HSE gives Si-site Ir (Ir_Si) in alpha-quartz SiO2 (charge -1, spin 1, about C2 symmetry, nucleus: Ir with 4 O at 1.94 to 1.95 Å, part of the defect and with the most spin) (remark: transition-metal guests' couplings missed their lab check; the orbital term is left out, and may be large; the isotropic part lacks core polarization; in a test radical the isotropic part was over 25% off the all-electron value) an anisotropic ¹⁹³Ir hyperfine constant b (A∥ = a + 2b) of 7.33 MHz.
HSE gives Ti-site Ir (Ir_Ti) in rutile (TiO2) (charge +1, spin 1, about D2h symmetry, nucleus: Ir with 6 O at 1.91 to 1.97 Å, part of the defect and with the most spin) (remark: transition-metal guests' couplings missed their lab check; the orbital term is left out, and may be large; the isotropic part lacks core polarization; in a test radical the isotropic part was over 25% off the all-electron value) an anisotropic ¹⁹³Ir hyperfine constant b (A∥ = a + 2b) of 10.5 MHz.
r2SCAN on HSE06 geometries predicts that Zr-site Ir (Ir_Zr) in monoclinic ZrO2 (charge +2, spin 3/2, about C1 symmetry, nucleus: Ir with 6 O at 1.87 to 2.01 Å, part of the defect and with the most spin) (remark: transition-metal guests' couplings missed their lab check; the orbital term is left out, and may be large; the isotropic part lacks core polarization; in a test radical the isotropic part was over 25% off the all-electron value) has an anisotropic ¹⁹³Ir hyperfine constant b (A∥ = a + 2b) of 0.95 MHz.